Calculated properties

* HfSiO4 [I4_1/amd], Au-for-Hf substitution: r2SCAN with HSE06 band edges (remark: such peaks were too low in GaN) emission peak energy for radiative electron capture in charge state -1 3.31 eV
* YAl3N4 [Cm], Be-for-Y substitution, an ordered alloy: r2SCAN with HSE06 band edges (remark: a charge may not be stable; such peaks were too low in GaN; this method missed its lab check on levels) emission peak energy for radiative electron capture in charge state 0 1.23 eV
* anosovite-type Ta3N5, Ca-for-Ta substitution, on the 4c site with 6 N neighbours at a mean 2.08 Å: r2SCAN with HSE06 band edges (remark: a lower state may be missing; not converged with the cell's size; such peaks were too low in GaN) emission peak energy for radiative electron capture in charge state +1 0.72 eV
* ordered Sc0.125Al0.875N [Cm], Li-for-Sc substitution, an ordered alloy: r2SCAN with HSE06 band edges + a polaron self-interaction correction (remark: such peaks were too low in GaN) emission peak energy for radiative electron capture in charge state -1 2.28 eV
* ordered Ga0.875Al0.125As [F-43m], Ta-for-Al substitution, an ordered alloy: r2SCAN with HSE06 band edges (remark: such peaks were too low in GaN) emission peak energy for radiative electron capture in charge state +1 0.80 eV
* zinc-blende InP, Cu-for-In substitution: r2SCAN+rVV10 with HSE06 band edges (remark: such peaks were too low in GaN; this method missed its lab check on levels) PL band maximum ħω_max for radiative capture of a VBM hole in charge state -2 0.72 eV
* alpha-quartz GeO2 [P3121], Ni on Ge's site: r2SCAN with HSE06 band edges (remark: such peaks were too low in GaN; this method missed its lab check on levels) emission peak energy for radiative electron capture in charge state 0 2.18 eV
* zinc-blende CdTe, interstitial B: r2SCAN+rVV10 with HSE06 band edges (remark: a lower state may be missing; such peaks were too low in GaN) emission peak energy for radiative electron capture in charge state +3 0.49 eV